Q: What does rev-vdW-DF2//r2SCAN+rVV10 give for the reaction [C4H9S]* + Co(CO)3(NO) → [C4H9S]Co(CO)2(NO)* + CO at a full inhibitor layer of butanethiol (bound by BuSH → C4H9S* + ½ H2; 6.1 per nm²), less one molecule per cell, on clean (111) facet of Cu (lateral cell area: 1.48 nm²) (remark: not checked against measurements)?
A: The ΔE_r for forming the adsorbed products from the non-interacting reactants is 1.06 eV and the energy of the separated products relative to the separated reactants is 0.94 eV.

Q: What does r2SCAN+rVV10 give for the reaction C5H7O2* + H2O → Hacac + OH* at a full inhibitor layer of acetylacetone (enol) (bound by Hacac + OH* → C5H7O2* + H2O; 3.3 per nm²) on amorphous HfO2 with 6.7 OH/nm² (lateral cell area: 1.19 nm²) (remark: this method missed its lab check on layers' densities and losses; one patch of a glass that a learned potential made; the gaseous product is hardly bound there)?
A: The ΔE_r for forming the adsorbed products from the non-interacting reactants is 1.09 eV.

Q: What does optB88-vdW//r2SCAN+rVV10 give for the reaction AlMe3 → AlMe2* + Me* (AlMe3 = trimethylaluminium) at a full inhibitor layer of butanethiol (bound by BuSH → C4H9S* + ½ H2; 6.1 per nm²) on clean (110) facet of W (lateral cell area: 1.48 nm²) (remark: not checked against measurements; the inhibitors move aside, over an unknown barrier)?
A: The ΔE_r for forming the adsorbed products from the non-interacting reactants is 2.21 eV.

Task: estimate the rev-vdW-DF2//r2SCAN+rVV10 result for the reaction O-H* + Co(iPr-amd)2 → O-Co(iPr-amd)* + HiPr-amd (Co(iPr-amd)2 = bis(N,N'-diisopropylacetamidinato)cobalt) on amorphous SiO2 with 4.1 OH/nm² (lateral cell area: 1.45 nm²) (remark: not checked against measurements; its electronic state is in doubt; one patch of a glass that a learned potential made; the slab has a lower form).
Answer: energy of the separated products relative to the separated reactants -0.37 eV

Q: What does HSE06-D3(BJ)//r2SCAN+rVV10 give for the reaction N-H* + Hf(NMe2)4 → N-Hf(NMe2)3* + HNMe2 (Hf(NMe2)4 = tetrakis(dimethylamido)hafnium) on β-phase Si3N4 (0001) facet with areal densities [Si-H] = 6.0 nm⁻² and [NH] = 6.0 nm⁻² (lateral cell area: 1.50 nm²) (remark: not checked against measurements; the gaseous product is hardly bound there)?
A: The ΔE_r for forming the adsorbed products from the non-interacting reactants is -0.23 eV.

Q: What does rev-vdW-DF2//r2SCAN+rVV10 give for the reaction Mn(EtCp)2 → C14H17Mn* + H* (by C-H scission, on the surface's metal atoms; Mn(EtCp)2 = bis(ethylcyclopentadienyl)manganese) on clean TiN(100) (lateral cell area: 1.16 nm²) (remark: not checked against measurements; the gas's spin state is unsure; the product is barely a minimum)?
A: The ΔE_r for forming the adsorbed products from the non-interacting reactants is -2.04 eV.

Task: estimate the r2SCAN+rVV10 result for the reaction Ru(EtCp)* + H2 → RuH(EtCp)* + H* (with that H on an atom that held the fragment) on amorphous TiO2 with 4.1 OH per nm² after the reaction O-H* + Ru(EtCp)(NC4H4) → O-Ru(EtCp)* + pyrrole (lateral cell area: 1.46 nm²) (remark: not checked against measurements; one patch of a glass that a learned potential made; the path runs on past a lower product).
Answer: ΔE_r for forming the adsorbed products from the non-interacting reactants 0.77 eV

Task: estimate the HSE06-D3(BJ)//r2SCAN+rVV10 result for the reaction Ru(EtCp)* + H2 → RuH* + EtCpH on amorphous MoO3 with 4.1 OH per nm² (a model of molybdenum's native oxide), carrying the product of O-H* + Ru(EtCp)(NC4H4) → O-Ru(EtCp)* + pyrrole (lateral cell area: 1.46 nm²) (remark: not checked against measurements; its electronic state is in doubt; one patch of a glass that a learned potential made; the precursor's own reaction is doubtful).
Answer: energy of the separated products relative to the separated reactants 2.68 eV

Task: estimate the RPBE//r2SCAN+rVV10 result for the reaction Hf(NEtMe)4 → C12H31HfN4* + H* (by C-H scission; Hf(NEtMe)4 = tetrakis(ethylmethylamido)hafnium) on Ru(0001) with 1 ML of H in fcc hollow sites (lateral cell area: 1.01 nm²) (remark: not checked against measurements).
Answer: ΔE_rxn (separated reactants → adsorbed products, surface annealed) 1.75 eV

Task: estimate the r2SCAN+rVV10 result for the reaction Ru(dmbd)(CO)3 → Ru(dmbd)(CO)2* + CO (Ru(dmbd)(CO)3 = tricarbonyl(2,3-dimethylbutadiene)ruthenium) on Si(100)-2×1 fully covered by H–Si–Si–NH2 dimers with the same orientation along the row (lateral cell area: 1.18 nm²) (remark: not checked against measurements).
Answer: ΔE_r for forming the adsorbed products from the non-interacting reactants 0.58 eV, energy of the separated products relative to the separated reactants 0.72 eV and product desorption energy 0.14 eV